{"formula": "the reaction Rh(chd)* + O* → Rh(cyclo[CH2CHCHCHCHCH])* + OH* on Rh(211)", "case": "chd: 1,3-cyclohexadiene", "xc": "rev-vdW-DF2", "C-H bond length in the transition state (breaking bond) [Å]": 1.34, "H···O distance in the TS geometry (bond making) [Å]": 1.26, "absolute value of the transition-state imaginary frequency, frozen slab [1/cm]": 1417, "q_Bader(ads) at the TS [e]": -0.37, "zero-point energy contribution to the forward activation barrier [eV]": -0.09}
{"formula": "bare Ru(0001)", "case": "reaction Hf(NMe2)4 → Hf(NMe2)3* + NMe2* (Hf(NMe2)4 = tetrakis(dimethylamido)hafnium) at a full inhibitor layer of 1,3-dimethylimidazol-2-ylidene (bound by IMe → C5H7N2* + ½ H2; 3.8 per nm²), less one molecule per cell,, 1.57 nm² cell", "xc": "optB88-vdW//r2SCAN+rVV10", "remark": "not checked against measurements; from a constrained structure, not a true saddle", "TS energy relative to separated reactants [eV]": 4.18, "ETS − EIS, with the adsorbed state as initial state (IS) [eV]": 5.40, "change in transition-state energy due to the inhibitor (inhibited − uninhibited, most favorable site on each) [eV]": 6.74}
{"formula": "single gas-phase pair of neutral I and Xe atoms", "case": "lowest electronic state found, relative to the separate atoms", "xc": "scalar-relativistic CCSD(T)", "remark": "not checked against measurements", "V(r = 1.4 Å) [eV]": 83.40, "V(r = 1.5 Å) [eV]": 59.86, "V(r = 1.6 Å) [eV]": 43.08, "V(r = 1.8 Å) [eV]": 22.84, "V(r = 2 Å) [eV]": 12.20, "V(r = 2.2 Å) [eV]": 6.353}
{"formula": "ZrO₂ (polar orthorhombic Pca2₁) doped with Y on 6.25% of the cation sublattice and charge-balanced by vacancies on 1.56% of O sites", "case": "(001) film at +3% biaxial strain, one quasi-random Zr30Y2O63 cell, uniform polarization reversal through the tetragonal structure", "xc": "r2SCAN+rVV10", "remark": "not checked against measurements; the tetragonal structure is no minimum here, so the path may pass by others", "ΔE between final and initial polarization states, E_final − E_initial, with dopants kept on their original sites [meV per formula unit]": 11.7, "spontaneous polarization Ps (half the switched charge along c) [μC/cm2]": 35.9}